crystal & symmetry & functional & remark & electron effective mass [electron masses] \\
\hline
Sr5SnSe6 & C2/m & DFT-PBEsol & doubtful & 0.40 \\